DFT results

Br4Cl2InRbSn (No. 5) (-1.6% biaxial strain in the (001) plane) was studied in vdW-DF-cx, where its calculated VBM–CBM gap equals 2.09 eV.
Within SCAN+rVV10, Sc2SeP (R-3m) is found to have a calculated VBM–CBM gap of 0.00 eV.
Within HSEsol, NiSn3Sr (No. 42) is found to have a calculated VBM–CBM gap of 0.00 eV. When NiSn3Sr (I4mm) is measured, the band gap is 0 eV (a metal, no gap).
Cu2VZn (No. 123) was studied in SCAN+rVV10, where its calculated VBM–CBM gap equals 0.00 eV.
Mg3Rh4Ti (No. 123) was studied in DFT (LDA), where its calculated VBM–CBM gap equals 0.00 eV.
AuLiTe (No. 216) was studied in DFT-HSE06, where its calculated VBM–CBM gap equals 0.00 eV.
ordered CdIn0.5Al1.5O4 (No. 166) (on the lattice of Zn2InAl3O8) was studied in B3PW91, where its calculated VBM–CBM gap equals 4.40 eV.
Ti2Pd2GeSi (R3m) was studied in TM, where its calculated VBM–CBM gap equals 0.68 eV.